First-principles data

[r2SCAN+rVV10//rev-vdW-DF2] the reaction NbF2* → NbF* + F* on Si-terminated NbSi2(10-12) (remark: the same calculation in rev-vdW-DF2 missed its lab check; the surface itself rearranges; the saddle has no imaginary mode on a rigid slab): activation barrier from the adsorbed reactant = 0.69 eV
[a mean-field microkinetic model on rev-vdW-DF2 (worse than guessing on published processes)] thermal ALD of Ru on Ru(10-15) from Ru(CH2CHCHCH2)(PhEt), then H2, doses: 10 Pa for 2 s then 100 Pa for 10 s, with 5 s purges, PhEt: ethylbenzene (remark: this model missed its lab check; every site acts as a step edge in the model; the precursor already loosens a ligand as it lands; the model has no sink for the precursor's carbon, so any that stays limits growth; no growth of Ru, with solid C favoured; that may be false, as this functional puts deposition too far uphill; not yet steady): net Ru growth per cycle (100 °C) = 0.019 atoms/nm²
[r2SCAN molecular dynamics] aluminum oxide, lattice Al atom given an initial recoil energy, corundum phase, site bonded to 6 oxygen atoms, 190-atom box at 0 K, one simulation with 88.7 eV transferred to the atom, knock-on in the [1 -0.1 -0.9 0.02] direction, 42° from head-on with a bonded neighbor, initial line of flight missing the aluminum atom 2.8 Å ahead by 0.5 Å: kinetic energy of the struck atom (at 3.13 fs) = 79.93 eV, kinetic energy of the struck atom (at 4.98 fs) = 67.00 eV, kinetic energy of the struck atom (at 7.49 fs) = 46.54 eV, kinetic energy of the struck atom (at 11.15 fs) = 20.27 eV, kinetic energy of the struck atom (at 16.17 fs) = 2.52 eV, kinetic energy of the struck atom (at 24.49 fs) = 0.54 eV
[LC-ωPBE-D3(BJ)/SMD//B3LYP-D4] Ge–Si oxidation by H2O2(aq) in SiGe modeled as the Ge(OH)2F-SiH3 cluster, explicit solvation by 3 extra waters, 1 molar etchant, oxidation in more than one elementary step (remark: this method missed its lab check; no saddle was found, so a constrained structure stands in for it): Gibbs energy of the first transition state relative to the separated reactants (Si-O forms, 25 °C) = 34.1 kJ/mol
[r²SCAN] low-density a-InGaZnO4 (ρ = 5.53 g/cm³), O atom (neighbours Zn at 1.98 Å (which has 3 O), Zn at 2.04 Å (4 O), In at 2.13 Å (6 O), In at 2.14 Å (5 O); 2.67 Å from the defect) at an O vacancy holding one H (charge +1; as H on metal; the missing O was bonded to 2 In, 1 Ga and 1 Zn; nearest metals Ga at 1.7 Å, Zn at 2.0 Å, In at 2.6 Å, In at 2.9 Å and Ga at 3.2 Å) (remark: not checked against measurements; a learned potential made the glass; without the cell's charged background, about 0.2 eV higher per unit of positive charge; with the core hole its sign may differ): initial-state O 1s binding-energy shift (relative to its element's mean in the defect-free film) = 0.39 eV, initial-state O 1s binding-energy shift (relative to the same atom without the defect) = 0.38 eV
[r2SCAN+rVV10] (0001) surface of β-Si3N4 bearing 6.0 NH2 and 6.0 NH per square nanometer, band of the twist of NH2 bonded to Hf and Si (mixed with the rock of NH2 bonded to Hf and Si; the lower in wavenumber of 2 such; one mode per cell) at the reacting site after the step N-HfCl3* + NH3 → N-HfCl2(NH2)* + HCl (earlier: HfCl4 binds at N-H and loses Cl as HCl), cell covering 1.5 square nanometres (remark: such values missed their lab check in r2SCAN+rVV10; the product may have lower forms): harmonic wavenumber = 943 cm-1
[r2SCAN+rVV10] one Sc atom on free-standing monolayer GaS with one S vacancy in the upper face, where it lands from above: Bader charge of Sc = 1.41 e, Hirshfeld moment of Sc = 0.57 μB, net spin moment = 1 μB, shortest Sc-S distance = 2.60 Å, shortest Sc-Ga distance = 2.64 Å
[transition-state theory on optB88-vdW//r2SCAN+rVV10 (no better than guessing on published processes)] bare Cu(111) versus amorphous HfO2 with 6.7 OH per nm², initial uptake of tetrakis(tert-butoxo)hafnium after the inhibitor bis(dimethylamino)dimethylsilane (100 Pa; a layer with a one-molecule gap in each cell wherever it stays), precursor at 10 Pa (remark: r2SCAN+rVV10 missed its lab check on sticking probabilities; first steps on ideal surfaces, not a film's selectivity; one patch of a glass that a learned potential made; this approach missed its lab check on selectivity; uptake on HfO2 is rough): log10 of the uptake rate on Cu(111) over that on HfO2 (150 °C) = -0.5
[HSE06 on r2SCAN geometries] amorphous In-Ga-Zn oxide (In:Ga:Zn = 2:1:1), O atom (bonded to 4 In at 2.17 to 2.32 Å), defect-free, quenched sample 3 (remark: such values missed their lab check; a learned potential made the glass): quadrupole coupling C_Q of ¹⁷O = -3.04 MHz
[ωB97M-V//r2SCAN+rVV10] amorphous HfO2 with 6.7 OH/nm², reaction MoCl5 → MoCl4* + Cl*, cell footprint 1.19 nm² (remark: r2SCAN+rVV10 missed its lab check on barriers; one patch of a glass that a learned potential made; other bonds change too): transition-state energy (relative to the separated reactants) = -2.74 eV
[HSE] gallium(III) phosphide, P_Ga defect, ground-state configuration in each charge state (remark: not checked against measurements): relaxation volume (charge 0) = -1.6 Å³, slope of the formation energy with tensile biaxial strain in the (001) plane (charge 0) = 10 meV/%, slope of the formation energy with tensile strain under uniaxial stress along [110] (charge 0, minimum over orientations) = -27 meV/%, slope of the formation energy with tensile strain under uniaxial stress along [110] (charge 0, maximum over orientations) = 36 meV/%
[PBEsol on HSE06 geometries] α-quartz silicon dioxide, O_i defect, charge +1, spin 1/2, about C1 symmetry, nucleus: Si with 4 O at 1.60 to 1.64 Å, 3.92 Å from the atom with the most spin (remark: the isotropic part lacks core polarization): isotropic ²⁹Si hyperfine coupling a = 0.87 MHz, axial ²⁹Si hyperfine coupling b (A∥ = a + 2b) = -0.27 MHz
[r2SCAN ΔSCF on HSE06 geometries] amorphous ZrO2 on an amorphous Al2O3 substrate, Al atom (bonded to 5 O at 1.82 to 1.97 Å; 1.6 Å from the defect's centre; 0.1 Å into the amorphous ZrO2 from the interface) at an O vacancy (charge +1; spin moment 1 μB; 1.7 Å into the amorphous ZrO2 from the interface) in a stack (remark: atoms' shifts narrowly missed their lab check; one small model of the interface; the mean of any spin-split line; includes a wider rearrangement of the stack; the carrier is trapped on other atoms nearby; the frozen core made Al's shifts 12% off in test molecules; includes this model's interface dipole): core-level Al 2p binding-energy shift (relative to the mean line inside the amorphous Al2O3 without the defect) = 0.38 eV
[r²SCAN] disilicon dinitride oxide in Cmc21, no. 36, V_N defect, charge state +1 (remark: such values missed their lab check; the frozen core may make Si's shifts 10 to 20% too large): initial-state Si 2p binding-energy shift from the perfect crystal (one atom 1.7 Å from the defect's centre, the lower in value of 2 sorts there) = 1.33 eV, initial-state Si 2p binding-energy shift from the perfect crystal (mean over 2 atoms 1.7 Å from the defect's centre, the higher in value of 2 sorts there) = 1.42 eV, initial-state Si 2p binding-energy shift from the perfect crystal (one atom 3.2 Å from the defect's centre) = 0.68 eV, initial-state Si 2p binding-energy shift from the perfect crystal (one atom 3.3 Å from the defect's centre) = 0.65 eV, initial-state Si 2p binding-energy shift from the perfect crystal (one atom 3.5 Å from the defect's centre) = 0.63 eV
[scalar-relativistic ωB97M-V] isolated Ag⁰–Sb⁰ atom pair, lowest-energy state found, separate α and β spatial orbitals (remark: unlike r2SCAN's): net number of unpaired spins (0.5 Å apart) = 2
[LAK + Boltzmann transport with a constant relaxation time] Y3InC in Pm-3m, r2SCAN structure (remark: the same calculation in r2SCAN missed its lab check on Hall coefficients for a constant mean free path; its Fermi surface is small, so slight doping could change this greatly): ordinary weak-field Hall coefficient at 295 K (negative if electron-like) = -186 ×10⁻¹⁰ m³/C